Calculated properties

Calculations on Ti2NiIr2CuAl2 [P-4m2] with DFT-r2SCAN yield a heat of formation of -0.80 eV atom⁻¹. With r2SCAN+rVV10, we obtain for Ta7S12 [C2/m] a Ta 5d PDOS at E_F (states/eV/Ta atom) of 0.78 and a S 3p PDOS at E_F (states/eV/S atom) of 0.12.